DFT results

## InGa₂B₂Sb₅ (R3m)
r²SCAN results
unit cell dimension a: 4.141 Å
length of lattice vector c: 51.84 Å
crystal density: 5.725 g cm⁻³
avg. NN distance r_NN: 2.460 Å

## Ba7GaBi2O2 (I4/mmm)
r²SCAN results
unit cell dimension a: 5.349 Å
length of lattice vector c: 29.51 Å
crystal density: 5.825 g cm⁻³
avg. NN distance r_NN: 2.995 Å